When one impact of a neutral 50 eV Ar atom on Cl-passivated 2×1 Si(100) surface with each dimer atom capped by a single Cl (incident at 75° from the normal, on a line that passes 1.52 Å from Cl 1.9 Å above the top and 0.90 Å from Cl 1.9 Å above the top, slab at 0 K, at the moment of the greatest force on the projectile) is calculated with PBEsol on r2SCAN geometries (remark: not checked against measurements; one trajectory, not a mean), the potential energy U, with U = 0 for the slab at rest and the projectile infinitely far away is 5.51 eV.

We ran rev-vdW-DF2 on CH2CNH adsorbed on the (111) facet of NiSi2 with Si as the terminating layer and found that its length of the N–H bond in the adsorbed state is 1.02 Å.